First-principles data

When Li2NiGaO4 (space group P-1) (double counting: following, kelvin: 600) is calculated with PBEsol+DMFT at 600 K, paramagnetic, the paramagnetic DFT+DMFT gap is 0.3 eV, the largest dynamically screened local magnetic moment along a single axis in the paramagnetic phase (DMFT) is 1.0 μB and the largest equal-time local moment along one axis in DMFT is 1.35 μB.
When SrMnO2 (space group P2/m) (double counting: following, kelvin: 600) is calculated with PBEsol+DMFT at 600 K, paramagnetic, the paramagnetic DFT+DMFT gap is 3.2 eV, the largest dynamically screened local magnetic moment along a single axis in the paramagnetic phase (DMFT) is 4.9 μB and the largest equal-time local moment along one axis in DMFT is 4.87 μB.
When Co2SiO4 (space group Fd-3m) (double counting: following, kelvin: 600) is calculated with PBEsol+DMFT at 600 K, paramagnetic, the paramagnetic DFT+DMFT gap is 3.9 eV, the largest dynamically screened local magnetic moment along a single axis in the paramagnetic phase (DMFT) is 2.9 μB and the largest equal-time local moment along one axis in DMFT is 2.90 μB.
When La2CoMnO6 (space group R-3) (double counting: following, kelvin: 600) is calculated with PBEsol+DMFT at 600 K, paramagnetic, the paramagnetic DFT+DMFT gap is 2.7 eV, the largest dynamically screened local magnetic moment along a single axis in the paramagnetic phase (DMFT) is 3.0 μB and the largest equal-time local moment along one axis in DMFT is 3.16 μB.
We ran PBEsol+DMFT at 600 K, paramagnetic on δ-manganese(II) orthogermanate (double counting: following, kelvin: 600) and found that its paramagnetic DFT+DMFT gap is 3.2 eV, its largest dynamically screened local magnetic moment along a single axis in the paramagnetic phase (DMFT) is 4.8 μB and its largest equal-time local moment along one axis in DMFT is 4.86 μB.
We ran PBEsol+DMFT at 600 K, paramagnetic on MgMnVTe3 (space group #187) (double counting: following, kelvin: 600) and found that its paramagnetic DFT+DMFT gap is 0.3 eV, its largest dynamically screened local magnetic moment along a single axis in the paramagnetic phase (DMFT) is 4.8 μB and its largest equal-time local moment along one axis in DMFT is 4.79 μB.
When Sr2MgMn2Bi2O2 (space group I4/mmm) (double counting: following, kelvin: 600) is calculated with PBEsol+DMFT at 600 K, paramagnetic, the paramagnetic DFT+DMFT gap is 0.6 eV, the largest dynamically screened local magnetic moment along a single axis in the paramagnetic phase (DMFT) is 4.7 μB and the largest equal-time local moment along one axis in DMFT is 4.70 μB.
When KMnCl3 (space group Pnma) (double counting: following, kelvin: 600) is calculated with PBEsol+DMFT at 600 K, paramagnetic, the paramagnetic DFT+DMFT gap is 5.3 eV, the largest dynamically screened local magnetic moment along a single axis in the paramagnetic phase (DMFT) is 4.9 μB and the largest equal-time local moment along one axis in DMFT is 4.88 μB.